{"formula": "NiZrS2", "sg": "C2/m", "xc": "r²SCAN", "mass density [g/cm³]": 5.22, "ΔE vs. competing phases [meV per atom]": 17, "atomisation energy per atom [eV per atom]": 5.42}
{"formula": "Yb3O4Cl", "sg": "P4/mmm", "xc": "r²SCAN", "mass density [g/cm³]": 8.09, "ΔE vs. competing phases [meV per atom]": 197, "atomisation energy per atom [eV per atom]": 5.46}
{"formula": "LiBiF6 (lithium hexafluorobismuthate)", "sg": "R-3", "xc": "r²SCAN", "mass density [g/cm³]": 5.20, "ΔE vs. competing phases [meV per atom]": -108, "atomisation energy per atom [eV per atom]": 3.50}
{"formula": "TaRh2", "sg": "Pnma", "xc": "PBE", "mass density [g/cm³]": 13.99, "ΔE vs. competing phases [meV per atom]": -12, "atomisation energy per atom [eV per atom]": 7.11, "N(EF) [per eV per atom]": 0.62}
{"formula": "Rb2BaPo2", "sg": "P-3m1", "xc": "r²SCAN", "mass density [g/cm³]": 4.81, "ΔE vs. competing phases [meV per atom]": 68, "atomisation energy per atom [eV per atom]": 2.91}
{"formula": "Hf5Os2Ir4Sn3", "sg": "R3m", "xc": "PBE", "mass density [g/cm³]": 14.86, "atomisation energy per atom [eV per atom]": 6.96}
{"formula": "LiFeF4", "sg": "Immm", "xc": "r²SCAN+U", "mass density [g/cm³]": 3.02, "ΔE vs. competing phases [meV per atom]": 71}
{"formula": "UBeSi", "sg": "P63/mmc", "xc": "r²SCAN", "mass density [g/cm³]": 8.67, "atomisation energy per atom [eV per atom]": 5.01, "N(EF) [per eV per atom]": 0.44}
{"formula": "ordered Mg0.5Hg0.5Te", "sg": "I-42d", "xc": "r²SCAN+rVV10", "mass density [g/cm³]": 5.86, "ΔE vs. competing phases [meV per atom]": 15, "atomisation energy per atom [eV per atom]": 2.47}
{"formula": "cristobalite-like boron phosphate", "measured": "density = 2.802 g/cm³ (high-cristobalite type, X-ray density)", "xc": "r²SCAN", "mass density [g/cm³]": 2.79, "ΔE vs. competing phases [meV per atom]": -185, "atomisation energy per atom [eV per atom]": 5.97}
{"formula": "Cs2AgF4", "sg": "Cmce", "xc": "r²SCAN+rVV10", "mass density [g/cm³]": 5.17, "ΔE vs. competing phases [meV per atom]": -5, "atomisation energy per atom [eV per atom]": 3.55}
{"formula": "U4As3S5", "sg": "P-42m", "xc": "r²SCAN", "mass density [g/cm³]": 8.70, "ΔE vs. competing phases [meV per atom]": 62, "atomisation energy per atom [eV per atom]": 5.27, "N(EF) [per eV per atom]": 0.61}